Computed values

| formula | space group | functional | result |
|---|---|---|---|
| SrPdZrTe3 | P21/m | r²SCAN+rVV10 | Sr-4d N(E_F) per eV per Sr atom 0.045; Pd-4d N(E_F) per eV per Pd atom 0.14; Zr-4d N(E_F) per eV per Zr atom 0.19; Te-5s N(E_F) per eV per Te atom 0.001; Te-5p N(E_F) per eV per Te atom 0.071 |
| LaRuIn4 | Cmcm | DFT-r2SCAN | La-5d N(E_F) per eV per La atom 0.53; La-4f N(E_F) per eV per La atom 0.087; Ru-4d N(E_F) per eV per Ru atom 0.80; In-5s N(E_F) per eV per In atom 0.044; In-5p N(E_F) per eV per In atom 0.27 |
| NiIr | P4/mmm, no. 123 | DFT-r2SCAN | Ni-3d N(E_F) per eV per Ni atom 0.60; Ir-5d N(E_F) per eV per Ir atom 0.99 |
| Pd3Cu2As | Cmmm | DFT-r2SCAN | Pd-4d N(E_F) per eV per Pd atom 0.34; Cu-3d N(E_F) per eV per Cu atom 0.14; As-4s N(E_F) per eV per As atom 0.10; As-4p N(E_F) per eV per As atom 0.61 |
| BaCaZn₁₇ | R3m, no. 160 | DFT-r2SCAN | Ba-5d N(E_F) per eV per Ba atom 0.89; Ca-3d N(E_F) per eV per Ca atom 0.64; Zn-3d N(E_F) per eV per Zn atom 0.007 |
| BaAl₃Ge | I4mm, no. 107 | DFT-r2SCAN | Ba-5d N(E_F) per eV per Ba atom 0.60; Al-3p N(E_F) per eV per Al atom 0.24; Ge-4s N(E_F) per eV per Ge atom 0.15; Ge-4p N(E_F) per eV per Ge atom 0.24 |
| Sc2NiAs | Amm2 | DFT-r2SCAN | Sc-3d N(E_F) per eV per Sc atom 0.58; Ni-3d N(E_F) per eV per Ni atom 0.27; As-4s N(E_F) per eV per As atom 0.005; As-4p N(E_F) per eV per As atom 0.055 |
| PdIrTe6 | R-3 | r²SCAN+rVV10 | Pd-4d N(E_F) per eV per Pd atom 0.30; Ir-5d N(E_F) per eV per Ir atom 0.45; Te-5s N(E_F) per eV per Te atom 0.032; Te-5p N(E_F) per eV per Te atom 0.48 |
| MgNiIn | Pnma | DFT-r2SCAN | Ni-3d N(E_F) per eV per Ni atom 0.44; In-5s N(E_F) per eV per In atom 0.064; In-5p N(E_F) per eV per In atom 0.52 |
| CrV₂S₄ | C2/m, no. 12 | DFT-r2SCAN | Cr-3d N(E_F) per eV per Cr atom 0.037; V-3d N(E_F) per eV per V atom 0.053; S-3p N(E_F) per eV per S atom 0.009 |
| La₇RuPt₄ | Cm, no. 8 | DFT-r2SCAN | La-5d N(E_F) per eV per La atom 0.78; La-4f N(E_F) per eV per La atom 0.082; Ru-4d N(E_F) per eV per Ru atom 0.17; Pt-5d N(E_F) per eV per Pt atom 0.073 |
| C40 NbSi2 | P6422 | DFT-r2SCAN | Nb-4d N(E_F) per eV per Nb atom 0.73; Si-3p N(E_F) per eV per Si atom 0.11 |
| TmCr₄Al₈ | I4/mmm, no. 139 | DFT-r2SCAN | Tm-5d N(E_F) per eV per Tm atom 0.42; Cr-3d N(E_F) per eV per Cr atom 0.43; Al-3p N(E_F) per eV per Al atom 0.15 |
| HfMnGe | I4/mmm | DFT-r2SCAN | Hf-5d N(E_F) per eV per Hf atom 0.66; Mn-3d N(E_F) per eV per Mn atom 0.90; Ge-4s N(E_F) per eV per Ge atom 0.017; Ge-4p N(E_F) per eV per Ge atom 0.17 |
| Sc2Pd | Pnma | DFT-r2SCAN | Sc-3d N(E_F) per eV per Sc atom 1.18; Pd-4d N(E_F) per eV per Pd atom 0.13 |
| HfPt₉Al₂ | P4/mmm, no. 123 | DFT-r2SCAN | Hf-5d N(E_F) per eV per Hf atom 0.11; Pt-5d N(E_F) per eV per Pt atom 0.64; Al-3p N(E_F) per eV per Al atom 0.059 |